Cu (Fm-3m, no. 225), (100) cleavage through a layer of substitutional Cd on Cu sites, 3.92 Cd per nm² or 1 per 4 primitive cells of the plane, neutral cell, cut between atomic planes 1.79 Å apart by r²SCAN+rVV10 on r²SCAN geometries (remark: the same calculation in r2SCAN missed its lab check) → change in relaxed cleavage energy per cadmium atom (energy of segregation from the crystal to the cleaved surface, negative means embrittlement) -1.09 eV, relative change in relaxed work of separation with respect to the pure crystal -16.8 %
TiB2(10-10) slab (P6/mmm, no. 191), AlB2-type structure, 15.7 Å slab, relaxed in the 1×1 cell, cut between atomic planes 0.87 Å apart, with B outermost on one side and Ti on the other, on the side cut with Ti outermost, for the B atom 0.72 Å below the outermost atom by r²SCAN (remark: r2SCAN probably overstates the clean faces' magnetism) → out-of-plane displacement Δz from the bulk site (positive outward) 0.04 Å, in-plane displacement from the bulk position 0.00 Å, partial charge from Bader analysis -1.20 e, nearest-neighbour B-B distance 1.758 Å
In-Ga-O in the amorphous phase (In:Ga at. ratio 3:1), In atom (bonded to 6 O; 3.62 Å from the defect) at interstitial H (charge +1; as a hydroxyl; nearest metals In at 2.5 Å, In at 2.7 Å, In at 2.9 Å, In at 3.0 Å and In at 3.1 Å) by r²SCAN (remark: not checked against measurements; a learned potential made the glass; without the cell's charged background, about 0.2 eV higher per unit of positive charge; with the core hole its sign may differ) → initial-state In 1s core-level shift (CLS) from the mean In binding energy in the defect-free film 0.11 eV, initial-state contribution to the In 1s binding energy shift, referenced to the same atom with no defect present 0.06 eV
adsorbed SiHI2 on iPr-amd-precovered (1.3 nm⁻²) Ni/Si-terminated NiSi(111), 1.54 nm² cell, iPr-amd: N,N'-diisopropylacetamidinate by r²SCAN+rVV10//rev-vdW-DF2 (remark: the same calculation in rev-vdW-DF2 missed its lab check on clean surfaces; an adsorbed state may be short-lived; the clean surface's cell may differ in width) → ΔΔE_ads vs. clean surface (positive = weaker binding) 0.15 eV
•Si≡C3 defect near the SiO2/4H-SiC(1-100) interface, 0.2 Å into the 4H-SiC from interface 1, total charge 0, reaction: Si• + HF → Si-F + H by RPBE (remark: one path at one site in one model; the released atom ends up bonded, not free; a higher saddle may be missing; not checked against measurements) → forward activation energy 0.90 eV
cubic Y2O3 (Ia-3), N on O's site next to Si on Y's site, charge +4, C1 symmetry, local vibrational mode: the 4th highest of 6 by r²SCAN (remark: its lab check passed, but had no case like this) → harm. freq. 839 cm-1, harmonic wavenumber for ²⁸Si → ³⁰Si isotopic substitution at the Si atom of the defect 835 cm-1, localised-mode wavenumber in the harmonic approximation for ¹⁵N rather than ¹⁴N on the defect's N site 837 cm-1, harmonic wavenumber after ¹⁶O → ¹⁸O isotopic substitution of one oxygen atom 1.65 Å from the defect's silicon 815 cm-1
RhCl(PF3) + GeH4 → RhH(GeH3)Cl(PF3) (gas phase, oxidative addition) by PBE0-D3(BJ)//ωB97X-D3(BJ) (remark: the same calculation in ωB97M-V missed its lab check on activation energies; a lower saddle may exist) → enthalpy of the transition state at 298 K relative to the separated reactants for step 2 of 2 on the triplet pathway 35.9 kJ mol⁻¹
Ru(0001)-p(2×2)-O (θ = 1/4, hcp sites), surface Ru atom (bonded to 9 Ru, and to Ru of the adsorbate; 1.2 Å below the adsorbate-free surface's top heavy atom) beside reacted (benzene)(1,3-cyclohexadiene)ruthenium (split into C6H8Ru (on O and Ru) and C6H6 (with no bond to the surface)), coverage 0.99 per nm² by RPBE ΔSCF on r²SCAN+rVV10 geometries (remark: its lab check passed, but had no case like this; other products may be lower) → Ru 3d5/2 BE (vs. E_F, one-point calibration to experiment) 279.71 eV, Ru 3d5/2 CLS relative to the substrate component -0.28 eV